When K2H4O2BrCl5 in P1 is calculated with PBEsol (remark: doubtful: the cell and its end members may not have kept one structure), the mixing enthalpy with respect to Pc KH$_2$OBr$_3$ and Pc KH$_2$OCl$_3$ is -19.83 meV per atom.